Computed values

Within rVV10, PtSnHf$_{2}$Se$_{8}$ [P2/m] (uniaxial strain ε = +2.4% along [100]) is found to have a mean atomic volume of 25.6 Å3/atom.
La$_{2}$O [P6$_{3}$mc] was studied in DFT-r2SCAN, where its mass per unit volume equals 6.252 g/cc, its avg. NN distance r$_{NN}$ equals 2.573 angstrom, its unit cell dimension a equals 3.792 angstrom, its c-axis length equals 12.53 angstrom and its average distance from the La site to its 3 nearest neighbors equals 2.575 angstrom.
Within DFT-PBEsol, Ir$_{2}$Cr [C2/m] is found to have a D(E) averaged from about 0.4 eV below to about 0.4 eV above E$_{F}$ of 1.001 states/eV per atom, an isotropic shear modulus μ (Hill approximation) of 199.2 GPa, an isotropic Young's modulus in the Voigt–Reuss–Hill (VRH) scheme of 498.0 GPa, a maximum zone-centre vibrational frequency of the computational cell of 248.2 cm-1, a maximum site-projected spin moment of 0.790 μ_B and a Poisson's ratio (Voigt–Reuss–Hill average) of 0.250.
MnCuCaGe$_{2}$ [I$\bar{4}$m2] was studied in DFT-HSE06, where its lowest zone-centre optic mode frequency (negative when imaginary) equals 83.10 cm-1.
MoAl [P4/mmm] was studied in HSEsol, where its D(E) averaged from about 0.2 eV below to about 0.2 eV above E$_{F}$ equals 0.485 states/eV per atom and its mean carrier speed at the Fermi energy equals 8.353 10⁵ m/s.
AlCu$_{4}$ [C2/m] was studied in DFT-r2SCAN, where its electron-phonon coupling strength λ equals 0.250 and its mean free path of electrons at 300 K equals 20.67 nm.
Within DFT-PBEsol, NaRhF6 [R-3] (-2.4% biaxial strain in the (0001) plane, other dimensions held) is found to have a total magnetic moment per atom of 0.25 Bohr magnetons per atom.
SnRb$_{2}$H$_{6}$ [P$\bar{3}$m1] was studied in DFT-HSE06, where its stiffness matrix element C13 equals 6.35 GPa, its stiffness matrix element C33 equals 21.50 GPa, its stiffness matrix element C44 equals 8.06 GPa, its Poisson's ratio (Voigt–Reuss–Hill average) equals 0.230, its longitudinal wave velocity of the polycrystalline aggregate equals 2.922 km/s and its transverse elastic wave velocity in the polycrystal equals 1.730 km/s.
Within HSE06+D3, MoCl6 [P-31m] (at 0.5 GPa) is found to have a computed E$_{g}$^dir of 1.977 eV.
Within DFT-r2SCAN, Al$_{3}$NiRhIrZr$_{3}$ [P$\bar{6}$] is found to have a D(E) averaged from about 0.2 eV below to about 0.2 eV above E$_{F}$ of 0.439 states/eV per atom.
Sr$_{2}$AsI [R$\bar{3}$m] (uniaxial strain ε = -1.5% along [1$\bar{1}$00]) was studied in DFT-r2SCAN, where its lowest zone-centre optic mode frequency (negative when imaginary) equals 56.60 cm-1.
RuHfI$_{6}$ [P$\bar{3}$1m] ((0001) in-plane biaxial strain of -0.75%) was studied in HISS, where its computed E$_{g}$^dir equals 3.277 eV.
CuAg$_{4}$ [I4/mmm] was studied in HSE12, where its D(E) averaged from about 0.2 eV below to about 0.2 eV above E$_{F}$ equals 0.213 states/eV per atom.
ZnMgBa [P4/nmm] (fixed BaMgAu cell) was studied in DFT-PBEsol (remark: doubtful), where its c-axis resistivity due to electron-phonon scattering at 300 K equals 130.9 μΩ-cm.
Within PET-OMat-S (machine-learned potential), LuAu2Si2 [I4/mmm] is found to have a mean atomic volume of 18.4 Å3/atom.
Within DFT-r2SCAN, ZnGaInO$_{4}$ [R3m] (uniaxial strain ε = -0.75% along [1$\bar{1}$00]) is found to have a static dielectric constant κ of 10.6.